DFT results

With hybrid DFT (HSE06), we obtain for Te substituting for Bi in IrAgBi2O8 [P2/m] (1 in 4) (remark: doubtful: it includes the strain energy of another functional's geometry) a substitutional energy of -0.96 eV. With DFT (r2SCAN), we obtain for the Cr1 Mn1 V2(110) surface [Fm-3m] (d_slab = 4.0 Å) an electronic density of states near the Fermi level (within about 0.2 eV) of 1.303 states/eV per atom. Calculations on Cl incorporated on the S sublattice (ClS) (site 2 of 2) in Ba1 Hf4 S8 [R-3m] (substituted fraction x = 1/16) with DFT (PBEsol) yield an electronic density of states near the Fermi level (within about 0.4 eV) of 0.336 states/eV per atom. With DFT (LDA), we obtain for the Al2 Cu1(010) surface [P21/m] (d_slab = 9.7 Å) (remark: doubtful) an electronic density of states near the Fermi level (within about 0.2 eV) of 0.300 states/eV per atom. With hybrid DFT (HSE06), we obtain for the (110) surface of La2AsSe [P4/mmm] (9.1 Å film) (remark: doubtful: it includes the strain energy of another functional's geometry) a surface energy γ of 0.56 J/m2. Calculations on a neutral Zr antisite on the Hf site (ZrHf) (next to 3 C and 3 N) in C1 Hf3 N3 Zr3 [Cm] (30-atom cell, chemical potentials of the pure elements) with DFT (r2SCAN) yield a defect formation enthalpy ΔH_f of 0.04 eV. With hybrid DFT (HSE06), we obtain for V2NbTa2C5 [R-3m] an electronic density of states near the Fermi level (within about 0.4 eV) of 0.324 states/eV per atom. Calculations on a neutral Hg-site vacancy (VHg) in Ba2 Cu1 Hg1 O4 [P4/mmm] (32-atom cell, chemical potentials of the pure elements) with DFT (PBEsol) yield a defect formation enthalpy ΔH_f of 1.48 eV. Calculations on the Ag2 F5 Zn1(010) surface [Cmcm] (d_slab = 10.8 Å) with DFT (LDA) yield a work function of 7.56 eV. Calculations on a Be substitutional (BeC) in cubic diamond (C) (substituted fraction x = 1/54) with DFT (r2SCAN) (remark: doubtful: the moment doesn't fit the electron count, so bands are partly filled on this k-mesh) yield a R at 589 nm of 4.570 %, a 589 nm refractive index of 1.371, an imaginary refractive index (589 nm) of 0.353, a 193 nm refractive index of 2.739 and an imaginary refractive index (193 nm) of 0.138. Calculations on a (010) film of Sr5Si4 (about 7 Å thick) with hybrid DFT (HSE06) (remark: doubtful: this k-mesh is coarse for a metal) yield a work function of 3.19 eV. Calculations on Co2 Sc1 Ti1 [P4/mmm] with BEEF-vdW yield an electronic density of states near the Fermi level (within about 0.4 eV) of 0.733 states/eV per atom, a near-E_F spin polarization of 17.66 % and a maximum spin magnetic moment on a single atom of 0.744 Bohr magnetons. Calculations on the Cd1 S3 Zn2(110) surface [Cmc21] (d_slab = 17.5 Å) with DFT (LDA) (remark: doubtful: it includes the strain energy of another functional's geometry) yield a surface energy γ of 0.56 J/m2. Calculations on Sr incorporated on the K sublattice (SrK) in K2 Pt1 [Fm-3m] (substituted fraction x = 1/16) with hybrid DFT (HSE06) yield a calculated width of the largest electronic gap close to E_F of 1.752 eV and a calculated electronic gap between occupied and empty levels of 0.000 eV. Calculations on Al1 Au2 Mn1 [P63/mmc] with DFT (r2SCAN) yield a cell length a of 4.357 Å and a unit cell dimension c of 8.448 Å. With hybrid DFT (HSE06), we obtain for the Al3 Nb2 Rh1(10-10) surface [P63/mmc] (d_slab = 13.5 Å) an electronic density of states near the Fermi level (within about 0.2 eV) of 0.355 states/eV per atom. With hybrid DFT (HSE06), we obtain for a neutral P vacancy (site 2 of 6) in In8P6AsSb [Pm] (32-atom cell) a calculated electronic gap between occupied and empty levels of 0.000 eV. Calculations on a neutral Sr-site vacancy (VSr) in Ag1 Cu3 Sb4 Sr2 [P-4m2] (40-atom cell, chemical potentials of the pure elements) with hybrid DFT (HSE06) (remark: doubtful: it includes the strain energy of another functional's geometry) yield a defect formation enthalpy ΔH_f of 3.75 eV. Calculations on the Au1 Pt3(110) surface [Pmmm] (d_slab = 6.9 Å) with DFT (PBEsol) yield a surface energy γ of 1.64 J/m2. With hybrid DFT (HSE06), we obtain for a (10-10) film of GdPt2In (about 8 Å thick) a work function of 3.81 eV. With hybrid DFT (HSE06), we obtain for Ba5 O4 [I4/m] a calculated energy gap of 0.00 eV. With SOGGA, we obtain for the Bi1 In1 Mg2(001) surface [Pmmn] (d_slab = 10.5 Å) (remark: doubtful: the cells may differ in a second way, such as a distortion that only some of them made, so their differences needn't come from the stated change) an electronic density of states near the Fermi level (within about 0.2 eV) of 0.446 states/eV per atom. Calculations on the (010) surface of MgCdHgTe3 [Cm] (9.2 Å film) with HSEsol (remark: doubtful: it includes the strain energy of another functional's geometry) yield a surface energy γ of 0.28 J/m2. With DFT (r2SCAN), we obtain for the Al1 Ga8 Pd6(10-11) surface [R-3] (d_slab = 11.7 Å) a work function of 4.41 eV. Calculations on the Cs1 I3 Yb1(001) surface [Pnma] (d_slab = 8.3 Å) with r2SCAN+rVV10 (remark: doubtful: it includes the strain energy of another functional's geometry) yield a surface energy γ of 0.26 J/m2. Calculations on Ge substituting for Si in YMo2Si2C [P4/mmm] (1 in 16) with DFT (r2SCAN) yield an electronic density of states near the Fermi level (within about 0.4 eV) of 0.492 states/eV per atom. Calculations on chalcopyrite CdSiAs2 with DFT (PBEsol) yield an effective mass of electrons of 0.05 m_e. With DFT (r2SCAN), we obtain for the Fe3 Ti2 Zr1(110) surface [P4/mmm] (d_slab = 8.4 Å) (remark: doubtful) a net magnetization of 0.39 μB per atom. With MS-PBEl, we obtain for Ca incorporated on the Na sublattice (CaNa) in H6 La1 Na1 Os1 [F-43m] (substituted fraction x = 1/8) (remark: doubtful: the moment doesn't fit the electron count, so bands are partly filled on this k-mesh) a total spin magnetic moment of the cell of 0.778 Bohr magnetons and a maximum spin magnetic moment on a single atom of 0.044 Bohr magnetons. Calculations on the Al5 Ni4 Ru1(110) surface [P4/mmm] (d_slab = 8.2 Å) with DFT (PBEsol) yield a surface energy γ of 1.92 J/m2. Calculations on a neutral Ge-site vacancy (VGe) (next to 1 Ge and 4 Ru) in Ge4 La2 Rh1 Ru3 [P-4m2] (calculated in a cell of 30 atoms) with r2SCAN+SOC yield an electronic density of states near the Fermi level (within about 0.4 eV) of 0.547 states/eV per atom. With DFT (PBEsol), we obtain for the Bi1 Ca2 F1(100) surface [P21/c] (d_slab = 8.8 Å) a surface energy γ of 0.49 J/m2.